Task: estimate the HSE06 hybrid DFT result for Cs2TlInS4 (space group I-4, no. 82).
Answer: magnetic moment 0.00 μB/atom

Task: estimate the DFT (PBEsol) result for TiTa2W2B4C3 (space group P-6m2, no. 187).
Answer: magnetic moment 0.00 μB/atom

Q: What does r²SCAN+rVV10 give for Sc2SbTe3 (space group P21/m)?
A: The magnetic moment is 0.00 μB/atom.

Task: estimate the r2SCAN meta-GGA result for ZrNb3Mn6Si2 (space group P3m1, no. 156).
Answer: magnetic moment 0.00 μB/atom